Calculated properties

Formula & System & Method & Remark & Stable charge from the valence band maximum to the conduction band minimum of GaAs [e] \\
\hline
a regular As-As bond near the interface of Al2O3 on As-terminated GaAs(001) & 1.0 Å into the GaAs from interface 1, the upper As-terminated (001) face of GaAs against Al2O3 & HISS & one site in one model; shallow levels aren't counted & 0.00 \\